Simulation summary

When the reaction [CHO2]* + Ru(EtCp)2 → EtCp* + [CHO2]Ru(EtCp) (Ru(EtCp)2 = bis(ethylcyclopentadienyl)ruthenium) at a full inhibitor layer of HCOOH (bound by HCOOH + NH2* → CHO2* + NH3; 4.3 per nm²), less one molecule per cell, on amorphous Si3N4 surface with 4.3 NH2 nm⁻² and 4.3 NH nm⁻² (lateral cell area: 1.16 nm²) is calculated with r²SCAN+rVV10 (remark: not checked against measurements; a higher saddle may lie on the way; from a constrained structure, not a true saddle; its edge-sharing tetrahedra may be unusually reactive; one patch of a glass that a learned potential made; the slab has a lower form), the energy of the transition state with respect to the separated reactants is 3.23 eV. We ran rev-vdW-DF2//r²SCAN+rVV10 on the reaction O-H* + Ru(tmm)(CO)3 → O-Ru(CO)3(tmm·H)* (Ru(tmm)(CO)3 = tricarbonyl(trimethylenemethane)ruthenium) at a full inhibitor layer of acetylacetone (enol) (bound by Hacac + OH* → C5H7O2* + H2O; 2.8 per nm²) on Cu native-oxide surrogate, Cu2O(100) with 5.6 bridging OH per square nanometer (lateral cell area: 1.43 nm²) (remark: not checked against measurements; a higher saddle may lie on the way; from a constrained structure, not a true saddle; the true top may be higher) and found that its energy of the transition state with respect to the separated reactants is 2.72 eV, its activation barrier relative to the adsorbed state is 3.07 eV and its increase in TS energy caused by the inhibitor, relative to the uninhibited surface, each at its best site is 2.32 eV. We ran rev-vdW-DF2//r²SCAN+rVV10 on the reaction O-H* + HfI4 → O-HfI3* + HI at a full inhibitor layer of butanethiol (bound by BuSH + OH* → C4H9S* + H2O; 3.3 per nm²), less one molecule per cell, on amorphous HfO2 surface with an OH density of 6.7 nm⁻² (lateral cell area: 1.19 nm²) (remark: not checked against measurements; an unconfirmed saddle; one patch of a glass that a learned potential made) and found that its energy of the transition state with respect to the separated reactants is -0.64 eV, its activation barrier relative to the adsorbed state is 0.68 eV and its increase in TS energy caused by the inhibitor, relative to the uninhibited surface, each at its best site is 1.09 eV. When the reaction MoO2Cl2 → MoO2Cl* + Cl* at a full inhibitor layer of HCOOH (bound by HCOOH → CHO2* + ½ H2; 7.2 per nm²) on Mo (110), bare (lateral cell area: 1.54 nm²) is calculated with rev-vdW-DF2//r²SCAN+rVV10 (remark: not checked against measurements; the top may be a constrained point on the way into the layer), the energy of the transition state with respect to the separated reactants is 0.91 eV. We ran optB88-vdW//r²SCAN+rVV10 on the reaction Hf(MeCp)2Me(OMe) → C14H19HfO* + H* (by C-H scission; Hf(MeCp)2Me(OMe) = methoxo(methyl)bis(methylcyclopentadienyl)hafnium) at a full inhibitor layer of aniline (bound by aniline → C6H6N* + ½ H2; 1.9 per nm²), less one molecule per cell, on Ru (0001), bare (lateral cell area: 1.57 nm²) (remark: not checked against measurements; an unconfirmed saddle; other bonds change too) and found that its energy of the transition state with respect to the separated reactants is -1.06 eV, its activation barrier relative to the adsorbed state is 0.32 eV and its increase in TS energy caused by the inhibitor, relative to the uninhibited surface, each at its best site is 0.51 eV. When the reaction RuO4 → RuO3* + O* at a full inhibitor layer of ethanethiol (bound by EtSH → C2H5S* + ½ H2; 5.0 per nm²) on clean TiN(100) (lateral cell area: 1.78 nm²) is calculated with r²SCAN+rVV10 (remark: not checked against measurements; from a constrained structure, not a true saddle; other bonds change too; the inhibitors move aside, over an unknown barrier), the energy of the transition state with respect to the separated reactants is -5.18 eV and the increase in TS energy caused by the inhibitor, relative to the uninhibited surface, each at its best site is 1.80 eV. When the reaction Zr-O + H2 → Zr-H + H-O of one molecule with one Zr-O bond in amorphous ZrO2 (at one 2.01 Å bond picked for a low transition state, with the attacked Zr bonded to 7 O, and the leaving O to 2 Zr at an angle of 150° to the bond) is calculated with PBE0-D3(BJ) on r²SCAN+rVV10 geometries (remark: barely checked against measurements; a learned potential made the glass; other bonds change too; probably about 0.2 eV too low, to judge by coupled cluster on molecules; the search is unsure in glasses with a metal; the attacked bond doesn't fully break), the energy of the transition state with respect to the separated reactants (free molecule and glass) is 0.87 eV and the activation barrier ΔE‡ referenced to the molecule's most stable precursor state at the bond is 0.64 eV. We ran RPBE//r²SCAN+rVV10 on the reaction O-H* + SiH(NMe2)3 → O-SiH(NMe2)2* + HNMe2 (first ligand exchange) on hydroxylated α-Al2O3(0001), with 15.3 bridging OH per nm² (1.37 nm² cell) (remark: r2SCAN+rVV10 missed its lab check on barriers) and found that its E_TS − E(separated reactants) is 2.51 eV and its reverse barrier from the adsorbed products is 1.77 eV. When the reaction [C3H7O]* + Mo(CO)6 → [C3H7O]Mo(CO)5* + CO at a full inhibitor layer of isopropanol (bound by iPrOH → C3H7O* + ½ H2; 4.0 per nm²), less one molecule per cell, on bare W(110) (1.48 nm² cell) is calculated with rev-vdW-DF2//r²SCAN+rVV10 (remark: not checked against measurements; the top may be a constrained point on the way into the layer), the energy of the transition state with respect to the separated reactants is 0.53 eV. We ran optB88-vdW//r²SCAN+rVV10 on the reaction HfCp(NMe2)3 → C11H22HfN3* + H* (by C-H scission; HfCp(NMe2)3 = (cyclopentadienyl)tris(dimethylamido)hafnium) at a full inhibitor layer of butylphosphonic acid (bound by BuPO3H2 → PC4H10O3* + ½ H2; 5.4 per nm²) on Cu (111), bare (lateral cell area: 1.48 nm²) (remark: not checked against measurements; a surface atom is drawn up, over an unknown barrier; from a constrained structure, not a true saddle; the inhibitors move aside, over an unknown barrier) and found that its energy of the transition state with respect to the separated reactants is 2.96 eV, its activation barrier relative to the adsorbed state is 3.73 eV and its increase in TS energy caused by the inhibitor, relative to the uninhibited surface, each at its best site is 3.49 eV. When the reaction [C4H12NSi]* + Ru(C6H6)(chd) → [C4H12NSi]Ru(C6H6)* + chd (Ru(C6H6)(chd) = (benzene)(1,3-cyclohexadiene)ruthenium) at a full inhibitor layer of bis(dimethylamino)dimethylsilane (bound by SiMe2(NMe2)2 + H* → SiC4H12N* + C2H7N; 2.1 per nm²) on amorphous SiO2 surface with an OH density of 4.1 nm⁻² (lateral cell area: 1.45 nm²) is calculated with HSE06-D3(BJ)//r²SCAN+rVV10 (remark: not checked against measurements; from a constrained structure, not a true saddle; one patch of a glass that a learned potential made; the slab has a lower form; the true top may be higher), the energy of the transition state with respect to the separated reactants is 2.67 eV and the activation barrier relative to the adsorbed state is 3.46 eV. When the reaction Si-H* + Hf(MeCp)2Me2 → Si-Me* + HfH(MeCp)2Me (Hf(MeCp)2Me2 = dimethylbis(methylcyclopentadienyl)hafnium) on Si(100)-(2×1), with one H on each dimer atom (1.18 nm² cell) is calculated with ωB97M-V//r²SCAN+rVV10 (remark: r2SCAN+rVV10 missed its lab check on barriers), the energy of the transition state with respect to the separated reactants is 0.50 eV. We ran rev-vdW-DF2 on r²SCAN+rVV10 geometries on the reaction Si-N + H2O → Si-OH + H-N of one molecule with one Si-N bond in silicon-rich amorphous SiN:H containing 13 at.% hydrogen (modeled as Si52N56H16) (mean of representative bonds, n = 3) (remark: barely checked against measurements; the glass is a bond-switching model; probably about 0.2 eV too low, to judge by coupled cluster on molecules; many such bonds gave no path; at some sites the attacked bond doesn't fully break) and found that its energy of the transition state with respect to the separated reactants (free molecule and glass) is 1.34 eV. When the reaction Si-CH3 + HF → Si-F + CH4 of one molecule with one Si-CH3 bond in amorphous SiCN:H with a hydrogen content of 39 at.% (simulation cell Si36N22C28H54) (for one typical 1.87 Å bond joining the target Si (neighbors: 1 H, 3 C) to the leaving C (neighbors: 3 H, 1 Si, angles to this bond 105°, 113° and 114°)) is calculated with r²SCAN+rVV10 (remark: barely checked against measurements; the glass is a bond-switching model; probably about 0.2 eV too low, to judge by coupled cluster on molecules), the energy of the transition state with respect to the separated reactants (free molecule and glass) is 1.39 eV and the activation barrier ΔE‡ referenced to the molecule's most stable precursor state at the bond is 1.99 eV. We ran r²SCAN+rVV10 on the reaction Si-CH3 + H2O → Si-OH + CH4 of one molecule with one Si-CH3 bond in organosilicate glass (SiCOH) with one methyl group to three Si (modelled as Si30C10O55H30) (at one 1.83 Å bond picked for a low transition state, with the attacked Si bonded to 3 O and 1 C, and the leaving C to 3 H and 1 Si at angles of 110°, 111° and 112° to the bond) (remark: barely checked against measurements; the glass is a bond-switching model; probably about 0.2 eV too low, to judge by coupled cluster on molecules) and found that its energy of the transition state with respect to the separated reactants (free molecule and glass) is 1.40 eV and its activation barrier ΔE‡ referenced to the molecule's most stable precursor state at the bond is 1.42 eV. When the reaction Si-O + HF → Si-F + H-O of one molecule with one Si-O bond in phosphosilicate glass (P/Si molar ratio 0.125, simulated as Si32P4O74) (one site picked for a low-lying product, d(Si–O) = 1.63 Å, ∠Si–O–Si = 156°, attacked Si bound to 4 O, leaving O to 2 Si) is calculated with PBE0-D3(BJ) on r²SCAN+rVV10 geometries (remark: barely checked against measurements; the glass is a bond-switching model; probably about 0.2 eV too low, to judge by coupled cluster on molecules), the energy of the transition state with respect to the separated reactants (free molecule and glass) is 1.20 eV and the activation barrier ΔE‡ referenced to the molecule's most stable precursor state at the bond is 1.10 eV. We ran PBE0-D3(BJ) on r²SCAN+rVV10 geometries on the reaction Si-Si + H2 → Si-H + H-Si of one molecule with one Si-Si bond in Si40C44H60 model of a-SiC:H at 42 at% H (at one 2.49 Å bond picked for a low product, with the attacked Si bonded to 3 C and 1 Si, and the leaving Si to 1 H, 2 C and 1 Si at angles of 96°, 107° and 119° to the bond) (remark: barely checked against measurements; the glass is a bond-switching model; other bonds change too; probably about 0.2 eV too low, to judge by coupled cluster on molecules) and found that its energy of the transition state with respect to the separated reactants (free molecule and glass) is 1.90 eV and its activation barrier ΔE‡ referenced to the molecule's most stable precursor state at the bond is 0.94 eV. When the reaction Si-F + NH3 → Si-NH2 + HF of one molecule with one Si-F bond in fluorinated silica glass (SiOF) at 7 at.% F (simulated as Si36F8O68) (at one 1.58 Å bond picked for a low transition state, with the attacked Si bonded to F at 1.58, O at 1.60, O at 1.61 and O at 1.62 Å, and the leaving F to Si at 1.58 Å, the 1st of 2 such) is calculated with r²SCAN on r²SCAN+rVV10 geometries (remark: barely checked against measurements; the glass is a bond-switching model; other bonds change too; probably about 0.2 eV too low, to judge by coupled cluster on molecules; the highest of 2 saddles), the energy of the transition state with respect to the separated reactants (free molecule and glass) is 0.69 eV and the activation barrier ΔE‡ referenced to the molecule's most stable precursor state at the bond is 0.69 eV. We ran rev-vdW-DF2//r²SCAN+rVV10 on the reaction O-H* + Ru(tmm)(CO)3 → O-Ru(CO)3(tmm·H)* (Ru(tmm)(CO)3 = tricarbonyl(trimethylenemethane)ruthenium) at a full inhibitor layer of (dimethylamino)trimethylsilane (bound by SiMe3(NMe2) + H* → SiC3H9* + C2H7N; 3.4 per nm²), less one molecule per cell, on amorphous TiO2 surface with an OH density of 4.1 nm⁻² (lateral cell area: 1.46 nm²) (remark: not checked against measurements; one patch of a glass that a learned potential made) and found that its energy of the transition state with respect to the separated reactants is 0.26 eV, its activation barrier relative to the adsorbed state is 0.78 eV, its increase in TS energy caused by the inhibitor, relative to the uninhibited surface, each at its best site is -0.10 eV and its energy change of reaction from isolated reactants to adsorbed products is -0.66 eV. When the reaction GeH4 → GeH3* + H* (opening one of the surface's Si-Ge bonds) on H/Si0.5Ge0.5(100)-(2×1) (two H per dimer, one on each atom) (lateral cell area: 1.22 nm²) is calculated with HSE06-D3(BJ)//r²SCAN+rVV10 with a ωB97M-V cluster correction (remark: r2SCAN+rVV10 missed its lab check on barriers; one random arrangement of the alloy), the energy of the transition state with respect to the separated reactants is 1.89 eV. When the reaction In-O + H2O → In-OH + H-O of one molecule with one In-O bond in a-InGaZnO4 (lowest of all such bonds tested) is calculated with r²SCAN+rVV10 (remark: barely checked against measurements; a learned potential made the glass; probably about 0.2 eV too low, to judge by coupled cluster on molecules; the search is unsure in glasses with a metal; the molecule may have easier ways to react; the attacked bond doesn't fully break), the energy of the transition state with respect to the separated reactants (free molecule and glass) is -0.21 eV. We ran r²SCAN+rVV10 on the reaction [C2H3O2]* + Ru(tmm)(CO)3 → [C2H3O2]Ru(tmm)(CO)2* + CO (Ru(tmm)(CO)3 = tricarbonyl(trimethylenemethane)ruthenium) at a full inhibitor layer of acetic acid (bound by AcOH → C2H3O2* + ½ H2; 6.8 per nm²) on Co (0001), bare (lateral cell area: 1.47 nm²) (remark: not checked against measurements; from a constrained structure, not a true saddle) and found that its energy of the transition state with respect to the separated reactants is 1.70 eV and its activation barrier relative to the adsorbed state is 2.03 eV. When the reaction [C4H9S]* + MoCl5 → Cl* + [C4H9S]MoCl4 at a full inhibitor layer of butanethiol (bound by BuSH + OH* → C4H9S* + H2O; 3.1 per nm²) on amorphous Ta2O5 surface with an OH density of 4.7 nm⁻² (lateral cell area: 1.27 nm²) is calculated with rev-vdW-DF2//r²SCAN+rVV10 (remark: not checked against measurements; a higher saddle may lie on the way; from a constrained structure, not a true saddle; one patch of a glass that a learned potential made; other bonds change too; the products lie above the transition state; the slab has a lower form), the energy of the transition state with respect to the separated reactants is -1.06 eV. We ran r²SCAN+rVV10 on the reaction RuO4 → RuO3* + O* on disordered RuO2/Ru(0001) with 3.8 OH nm⁻², a stand-in for ruthenium's native oxide (lateral cell area: 1.57 nm²) (remark: this method missed its lab check on barriers; one patch of a glass that a learned potential made) and found that its energy of the transition state with respect to the separated reactants is -1.69 eV.